Simulation summary

Compound; Symmetry; Case; Functional; Remark; Result
TiTa₂AgZnSn₂Ge; P4mm, No. 99; -; r2SCAN; -; volume 18.3 Å³ per atom
ZnSnS; P2₁, No. 4; -; r²SCAN+rVV10; -; volume 24.2 Å³ per atom
Bi2Sn2O5; P-4m2; -; r²SCAN+rVV10; -; net moment 0.00 μB per atom
Cs₂AgBi; Cmcm, No. 63; -; HSE06; -; "calculated least direct gap 1.32 eV; calculated band gap with spin-orbit coupling 1.03 eV"
BiIr₂O₇; C2/c, No. 15; -; r²SCAN+rVV10; -; energy of formation -0.93 eV per atom
V2Cr3Si; P-3m1; -; r2SCAN; -; "density 6.26 g/cm³; energy above competing phases 51 meV/atom; cohesive energy 4.32 eV/atom; states at Fermi level 0.36 per eV per atom"
Sr₂MgAlN₃; P-1, No. 2; -; r2SCAN; -; volume 15.3 Å³ per atom
D03 Fe3Ga; Fm-3m; double counting: fixed, bands: r2scan, kelvin: 300; r²SCAN+DMFT at 300 K with a fixed double counting, paramagnetic; -; "paramagnet's gap by DMFT 0.0 eV; paramagnet's largest lasting local moment along one axis by DMFT 2.33 μB; largest instantaneous local moment along one axis by DMFT 2.62 μB"
Rb₃SmSb₂; Ia-3, No. 206; -; HSE06; 4f levels left out; calculated least direct gap 1.80 eV
Ge₁₃Si₄; Fd-3m, No. 227; non-spin-polarized; r2SCAN; -; energy of formation 0.06 eV per atom
Gd₂Nb₂O₇; Fd-3m, No. 227; double counting: following, bands: r2scan, kelvin: 600; r²SCAN+DMFT at 600 K; -; magnetic ions' share of the states at the poorer edge of the gap by DMFT, taken as 0 if there is no gap or a wide band sets it 0.00 %
Ta₃CoB₄; C2/m, No. 12; -; r2SCAN; -; energy of formation -0.74 eV per atom
PtSi₂P₄; P3, No. 143; -; r²SCAN+rVV10; -; calculated band gap 1.11 eV
Sr₂FeOsO₆; I4/m, No. 87; -; r²SCAN+U; -; bulk modulus 175 GPa
strontium hexaaluminate (SrAl₁₂O₁₉); -; -; r2SCAN; -; "density 4.03 g/cm³; energy above competing phases -5 meV/atom; cohesive energy 6.41 eV/atom"
ordered W₀.₅Mo₀.₅N₂; P-6m2, No. 187; -; r2SCAN; -; volume 9.5 Å³ per atom